Computed values

formula  space group  case  functional  remark  result
O vacancy decorated with NH near the interface of amorphous SiO2 on amorphous InGaZnO4  -  z = 6.4 Å into amorphous InGaZnO4, with z = 0 at interface 1  HSE06  one site in one model; the passivant doesn't stay bonded at the defect; a nearby site is lower; a lower state of another sort isn't counted; includes a wider rearrangement of the stack; an unsure charge correction; this method missed its lab check  thermodynamic charge-state transition energy (+6/+3) measured from the valence band top of amorphous InGaZnO4 1.53 eV
m-HfO2(-111) surface with mixed hydroxylation, 2.3 bridging and 2.3 terminal OH per nm²  -  reaction Cr(CO)6 → Cr(CO)5* + CO (neutral ligand's displacement), 1.31 nm² simulation cell  r2SCAN+rVV10  a more strongly bound state lies off this path  ZPE correction to the activation barrier, relative to the adsorbed state -0.07 eV; ZPE contribution to the adsorption energy of the precursor state before reaction 0.03 eV
GaN  -  Be–B complex (Be_i–B_Ga), charge 0, C1 but nearly Cs symmetry, local vibrational mode: the 11th highest of 13, in a phonon gap  r2SCAN  its lab check passed, but had no case like this  ¹¹B→¹⁰B isotope shift of the harmonic frequency for the defect's B atom 2.2 cm^-1
reaction Co(Me-amd)2* → Co(CH3NC(CH2)NCH3)(Me-amd)* + H* on Si-terminated CoSi2(111) precovered with 2.0 Me-amd per nm²  -  1.49 nm² cell, Me-amd: N,N'-dimethylacetamidinate  harmonic transition-state theory on RPBE//rev-vdW-DF2  the layer rearranges into a higher form than its reference, and a lower one may exist; may be too fast, as any rise to the separated fragments isn't counted  log10(s_r) at 300 °C, with s_r the reactive sticking coefficient without blocking by the layer -30.3
pristine molybdenum (110) substrate  -  Si atom (bonded to 2 H and 2 N, and to 4 Mo of the surface) of intact adsorbed SiH2(NEt2)2, areal coverage of 0.65 per square nanometer  r2SCAN ΔSCF on r2SCAN+rVV10 geometries  not checked against measurements; at best metastable, as a reacted form is lower  core-level Si 2p3/2 binding-energy shift (relative to Si bonded to 2 H and 2 N in gaseous SiH2(NEt2)2, after adding the adsorbate-free surface's work function) -0.79 eV; initial-state part of the Si 2p3/2 shift (relative to Si bonded to 2 H and 2 N in gaseous SiH2(NEt2)2, after adding the adsorbate-free surface's work function) 2.01 eV; final-state (screening) part of the Si 2p3/2 shift (relative to Si bonded to 2 H and 2 N in gaseous SiH2(NEt2)2, after adding the adsorbate-free surface's work function) -2.80 eV
hydroxylated α-Al2O3(1-102), with 4.1 terminal OH and 4.1 bridging OH per nm², after adsorbing 3.3 HCl per nm²  -  reaction HCl(g) → HCl(surface, split or whole), in-plane supercell area: 1.22 nm2  r2SCAN+rVV10  not checked against measurements; the starting surface has a lower form  average reaction energy from zero to this coverage -2.11 eV; avg. reaction energy, initial coverage 1.6 nm⁻², final coverage as stated -1.90 eV
reaction Ru(C6H6)(chd)* → Ru(chd)* + C6H6* on Al-terminated RuAl(100) precovered with 14.9 Al per nm²  -  1.61 nm² cell, chd: 1,3-cyclohexadiene  rev-vdW-DF2  this method missed its lab check on clean surfaces' barriers; the barrier may be too high, as the path starts above the reactants' lowest state; the layer is metastable; DFT didn't follow the whole path  barrier height from the adsorbed reactant to the transition state 1.60 eV; E_TS relative to the gas-phase reactant 0.77 eV
clean InAs(001)(2×4)-β2  -  reaction Ga(C2H5)3(g) → Ga(C2H5)2* + C2H5* (dissociative adsorption; Ga(C2H5)2 goes to the As atom and C2H5 to the In atom) at a threefold atom at the trench's edge and the dimer atom that it bears (bare In and bare As), 2.96 nm² simulation cell  RPBE//r2SCAN+rVV10  r2SCAN+rVV10 missed its lab check on barriers  transition-state energy relative to the adsorbed state 0.02 eV; transition state energy with respect to the isolated reactants 0.41 eV; ΔE‡_rev 0.52 eV; E_a,overall (largest energy increase from any state to a later one) 0.41 eV
TS1 structure for attack of HF on ScCl2(H2O)-OSc(OH)2(H2O) (a molecular model of Sc2O3) leading to Sc–O cleavage in water  -  3 further explicit waters, etchant at 1 mol/L, a path on which the metal first binds the new group; at this point: Sc-F forms  ωB97M-V/SMD//B3LYP-D4  -  Sc(central)–O(leaving) Wiberg index 0.47; intrinsic atomic orbital (IAO) charge on the Sc center 1.17 e; net atomic charge of the leaving O from IAO population analysis -0.82 e; WBI of the forming Sc–F bond 0.10
fluorinated monoclinic HfO2(-111), with 18.3 F per nm²  -  reaction Hf* + 4 F* + 4 Si(CH3)3(OCH3)(g) → Hf vacancy + Hf(OCH3)4(g) + 4 SiF(CH3)3(g) at a top Hf atom (originally bonded to 6 F; already out on the surface, 6.3 Å from its lattice site), in a rebuilt form of the surface, 1.31 nm² cell  RPBE//r2SCAN+rVV10  r2SCAN+rVV10 missed its lab check on which materials etch; the surface has many rebuilt forms, and lower ones may exist; the surface is metastable, as it has a lower form  ΔE_overall per atom removed 0.55 eV
Ce-substituted Pca2₁ HfO2, 12.5% of cation sites  -  -2% biaxial strain relative to the polar phase's (001) plane, lowest-energy orientation for this phase, one Hf28Ce4O64 SQS cell  LDA  not checked against measurements  theoretical VBM–CBM gap (counting any defect levels) 2.10 eV
zinc-blende GeSi  -  Co incorporated on the Si sublattice, an ordered alloy, charge -1, spin 1, about Cs symmetry, nucleus: Si with 4 Ge at 2.39 to 2.41 Å, 3.93 Å from the atom with the most spin, mean of 4 alike  DD-PBE0 on HSE06 geometries  -  net spin within the atom's Voronoi cell 0.023 electrons
monoclinic O2Zr  P21/c, no. 14  Pd incorporated on the Zr sublattice, N↑ − N↓ equivalent to 1 μB at q = -1 and 0 μB at q = -2, higher-lying local minimum at q = -2  HISS  a lower electronic state was found; such barriers missed their lab check, and real ones can be far lower  classical thermal barrier for electron capture from the 1D configuration-coordinate model, starting charge state -1 0.42 eV; non-radiative electron-capture barrier by Marcus theory, starting from charge state -1 0.41 eV
diamond cubic Si  Fd-3m  Au on Si's site next to Ga on Si's site, charge 0, spin 1, about C3v symmetry, nucleus: Si with 4 Si at 2.35 to 2.36 Å, 7.72 Å from the atom with the most spin, mean of 6 alike  DD-PBE0 on HSE06 geometries  the ground state is unsure  net spin within the atom's Voronoi cell 0.014 electrons
4H-CSi  -  S–As complex (S_C–As_Si), 4H polytype, charge +1, on the Si site with 4 C at 1.89 to 1.90 Å and the C site with 4 Si at 1.88 to 1.90 Å, atom: C with 3 Si at 1.86 to 1.92 Å and 1 As at 1.92 Å, 1.9 Å from the defect  HSE06 ΔSCF on r2SCAN geometries  such values missed their lab check  carbon 1s core-electron binding energy minus its value at the same site in the defect-free lattice 0.62 eV; C 1s XPS chemical shift vs. the mean of all carbon sites in the defect-free crystal 0.64 eV
amorphous In-Zn oxide (In:Zn = 2:1)  -  O atom (bonded to 2 In and 2 Zn; 2.96 Å from the defect) at an O vacancy with one H 3.3 Å away (charge -1; as H on metal; the missing O was bonded to 3 In and 1 Zn; the metals nearest to the vacant site are In at 1.8 Å, In at 1.9 Å, In at 2.0 Å, In at 3.4 Å and In at 3.5 Å)  r2SCAN  such values missed their lab check; a learned potential made the glass; metals trap two of the electrons, and in HSE06 such forms are almost never as stable as charge +1; the sign means little, as η is near 1  ¹⁷O quadrupolar coupling constant C_Q 2.77 MHz; EFG asymmetry parameter η 1